Computed values

Compound	Symmetry	Functional	Mean distance from Sc to its 12 nearest neighbours [Å]	Mean distance from Y to its 12 nearest neighbours [Å]
Y3ScHf4Ag4	Cm	r2SCAN	3.187	3.217